Simulation summary

With DFT-PBEsol, we obtain for Fr2NaH3 [I4/mmm] a calculated minimum vertical band gap of 2.399 eV.